First-principles data

TaMoS2Se2 [P3m1]; r2SCAN+D3(BJ); ΔE_f -0.95 eV per atom
AuMnC2O6 [R-3]; PET-OMat-S (machine-learned potential); volume 11.5 A^3/atom
CdZnSn4O10 [Amm2], +2% isotropic strain within the (010) plane; HSE06@PBE; theoretical band-gap energy 2.31 eV
Al4Se3S [P3m1], on the lattice of Ga4Se3S; DFT-LDA; hole effective mass (harmonic mean over directions) 0.352 mₑ